Calculated properties

I_S-doped cubic ZnS (F-43m) at 3.12% S-site occupancy (8.0×10^20 cm^-3), host at its undoped r2SCAN lattice constants, with an ordered array of neutral impurities
functional: r2SCAN meta-GGA
remark: the same calculation in HSE06 missed its lab check
SOC-induced change in the optical effective mass (undoped host, rigid-band approximation, same electron concentration): 0.0 %

In2O3 (Ia-3) with Si on 1.56% of the In sites (4.8×10²⁰ cm⁻³), periodic array of neutral dopants, site beside 6 O, at the undoped r2SCAN lattice, site symmetry -3
functional: r2SCAN meta-GGA
remark: the same calculation in HSE06 missed its lab check; another form is close in energy, and other methods may prefer it
SOC-induced change in the optical effective mass (undoped host, rigid-band approximation, same electron concentration): 0.0 %

MgZnO2 (Pmc21) with 6.25% of the O sites occupied by F (2.6×10²¹ cm⁻³), ordered alloy, periodic array of neutral dopants, site beside 2 Mg and 2 Zn, at the undoped r2SCAN lattice, site symmetry m
functional: r2SCAN meta-GGA
remark: the same calculation in HSE06 missed its lab check; another form is close in energy, and other methods may prefer it
SOC-induced change in the optical effective mass (undoped host, rigid-band approximation, same electron concentration): 0.0 %

In-site-doped In2O3 (Ia-3) with [Se]/([Se] + [In]) = 3.12% (9.5×10²⁰ cm⁻³), neutral periodic dopants (6 O neighbours), undoped r2SCAN lattice, 1 site symmetry
functional: r2SCAN meta-GGA
remark: the same calculation in HSE06 missed its lab check; another form is close in energy, and other methods may prefer it
SOC-induced change in the optical effective mass (undoped host, rigid-band approximation, same electron concentration): 0.0 %

Zn2SnO4 (P4122) containing 7.7×10²⁰ cm⁻³ substitutional Zr on Zn sites (3.12% site fraction), neutral periodic dopants (6 O neighbours), undoped r2SCAN lattice, 2 site symmetry
functional: r2SCAN meta-GGA
remark: the same calculation in HSE06 missed its lab check; another form is close in energy, and other methods may prefer it
SOC-induced change in the optical effective mass (undoped host, rigid-band approximation, same electron concentration): 0.0 %